Crystal, Space group, Case, Functional, Result
rhombohedral magnesium zirconium carbide MgZr₄C₃, "R3̄m, rhombohedral", -, isotropic Eliashberg theory in r2SCAN, isotropic Migdal–Eliashberg critical temperature 0.0 K
rhombohedral Zn-Al compound ZnAl, "R3̄m, rhombohedral", -, isotropic Eliashberg theory in PBEsol, isotropic Migdal–Eliashberg critical temperature 0.6 K
Zr3NbC4, R-3m, -, isotropic Eliashberg theory in PBEsol, isotropic Migdal–Eliashberg critical temperature 2.6 K
tetragonal neodymium nickel ruthenium germanide NdNiRuGe₂, "P4/nmm, tetragonal", -, isotropic Eliashberg theory in r2SCAN, isotropic Migdal–Eliashberg critical temperature 0.7 K
Ti5Ge3, P63/mcm, -, isotropic Eliashberg theory in r2SCAN, isotropic Migdal–Eliashberg critical temperature 0.0 K
orthorhombic scandium zirconium nitride ScZr₂N₃, "Immm, orthorhombic", spin-orbit: if heavy, isotropic Eliashberg theory in r2SCAN, isotropic Migdal–Eliashberg critical temperature 3.5 K
monoclinic yttrium nickel sulfide Y₄NiS₃, "P2/c, monoclinic", -, isotropic Eliashberg theory in r2SCAN, isotropic Migdal–Eliashberg critical temperature 0.0 K
tetragonal hafnium tantalum silicide Hf₂TaSi₂, "P4/mbm, tetragonal", spin-orbit: if heavy, "Eliashberg theory (on r2SCAN's linear response, with PBEsol's spin-orbit correction)", "isotropic Migdal–Eliashberg critical temperature 0.0 K; anisotropic Eliashberg T_c (r2SCAN, with any spin-orbit correction) 0.0 K; λ 0.18; logarithmic average phonon frequency ω_log in r2SCAN, including any spin-orbit correction 18.9 meV; Sommerfeld coefficient γ (r2SCAN, SOC-corrected where applicable) 4.46 mJ/(mol K²); product λ⟨ω²⟩ of EPC constant and mean square phonon frequency in r2SCAN, with any SOC correction 111 meV²"
hexagonal Pm-Al compound PmAl₃, "P6₃/mmc, hexagonal", -, isotropic Eliashberg theory in r2SCAN, isotropic Migdal–Eliashberg critical temperature 0.0 K
orthorhombic yttrium cobalt gallium germanide YCoGa₃Ge, "Cmcm, orthorhombic", -, isotropic Eliashberg theory in r2SCAN, isotropic Migdal–Eliashberg critical temperature 0.0 K
cubic zirconium aluminum carbide Zr₃AlC₄, "Pm3̄m, cubic", -, isotropic Eliashberg theory in PBEsol, isotropic Migdal–Eliashberg critical temperature 0.8 K
tetragonal Ta-Mo compound Ta₇Mo₅, "P4/mmm, tetragonal", spin-orbit: if heavy, "Eliashberg theory (on r2SCAN's linear response, with PBEsol's spin-orbit correction)", "isotropic Migdal–Eliashberg critical temperature 0.9 K; anisotropic Eliashberg T_c (r2SCAN, with any spin-orbit correction) 1.2 K; λ 0.48; logarithmic average phonon frequency ω_log in r2SCAN, including any spin-orbit correction 16.0 meV; Sommerfeld coefficient γ (r2SCAN, SOC-corrected where applicable) 33.39 mJ/(mol K²); clean-limit London penetration depth (r2SCAN, with any spin-orbit correction) 37 nm"
rhombohedral La-Zn-Al compound La₂Zn₁₅Al₂, "R3̄m, rhombohedral", -, isotropic Eliashberg theory in r2SCAN, isotropic Migdal–Eliashberg critical temperature 0.0 K
tetragonal Hf-Pd-Ag compound Hf₄PdAg, "P4/mmm, tetragonal", -, isotropic Eliashberg theory in r2SCAN, isotropic Migdal–Eliashberg critical temperature 1.1 K
tetragonal scandium aluminum germanide ScAl₂Ge, "I4/mmm, tetragonal", -, isotropic Eliashberg theory in PBEsol, isotropic Migdal–Eliashberg critical temperature 0.0 K
monoclinic Ti₆C₃O₂, "C2/m, monoclinic", -, isotropic Eliashberg theory in r2SCAN, isotropic Migdal–Eliashberg critical temperature 0.0 K